Within DD-r2SCANH with spin-orbit coupling, PdHgF4 in No. 140 is found to have an excess of the least direct gap over the band gap by DD-r2SCANH of 0.02 eV.

Mg4BaGeSb2 in No. 123 was studied in DD-r2SCANH with spin-orbit coupling, where its excess of the least direct gap over the band gap by DD-r2SCANH equals 0.03 eV.

HSiBO3 in No. 146 was studied in DD-r2SCANH, where its excess of the least direct gap over the band gap by DD-r2SCANH equals 0.17 eV.

Zr3N2Se2Br2 in No. 164 was studied in DD-r2SCANH with spin-orbit coupling, where its excess of the least direct gap over the band gap by DD-r2SCANH equals 0.94 eV.

Within DD-r2SCANH, calcium magnesium nitride in No. 164 is found to have an excess of the least direct gap over the band gap by DD-r2SCANH of 0.00 eV.

ThS3O11 in No. 5 was studied in DD-r2SCANH with spin-orbit coupling, where its excess of the least direct gap over the band gap by DD-r2SCANH equals 0.06 eV.

Te2S7 in No. 5 was studied in DD-r2SCANH with spin-orbit coupling, where its excess of the least direct gap over the band gap by DD-r2SCANH equals 0.38 eV.

CdCaSi2O6 in No. 15 was studied in DD-r2SCANH with spin-orbit coupling, where its excess of the least direct gap over the band gap by DD-r2SCANH equals 0.27 eV.

Within DD-r2SCANH, BeCN2 in No. 119 is found to have an excess of the least direct gap over the band gap by DD-r2SCANH of 0.49 eV.

PbLi2SiS4 in No. 121 was studied in DD-r2SCANH with spin-orbit coupling, where its excess of the least direct gap over the band gap by DD-r2SCANH equals 0.07 eV.

potassium dicyanamide in No. 5 was studied in DD-r2SCANH, where its excess of the least direct gap over the band gap by DD-r2SCANH equals 0.00 eV.

Within DD-r2SCANH, Ca2Al2O5 in Pmc21 is found to have an excess of the least direct gap over the band gap by DD-r2SCANH of 0.00 eV.

Within DD-r2SCANH with spin-orbit coupling, K2Li4Te3 in I4/mmm is found to have an excess of the least direct gap over the band gap by DD-r2SCANH of 0.00 eV.

Within DD-r2SCANH with spin-orbit coupling, WTaNaO6 in No. 46 is found to have an excess of the least direct gap over the band gap by DD-r2SCANH of 0.34 eV.

CeMgF6 in Fm-3m was studied in DD-r2SCANH with spin-orbit coupling, where its excess of the least direct gap over the band gap by DD-r2SCANH equals 0.00 eV.

Within DD-r2SCANH with spin-orbit coupling, Cs2TiI4Cl2 in I4/mmm is found to have an excess of the least direct gap over the band gap by DD-r2SCANH of 0.06 eV.